First-principles data

clean Mo(110), surface Mo atom (bonded to 10 Mo, and to Cl of the adsorbate; level with the adsorbate-free surface's top heavy atom; one of 6 alike) beside reacted GaCl3 (split into Ga (on Mo) and 3 × Cl (on Mo)), coverage 0.89 per nm² / RPBE ΔSCF on r²SCAN+rVV10 geometries (remark: its lab check passed, but had no case like this; other products may be lower) / molybdenum 3d5/2 electron binding energy below the Fermi level after calibration against a single experimental peak 227.73 eV / EB(Mo 3d5/2) − EB(substrate Mo 3d5/2) -0.16 eV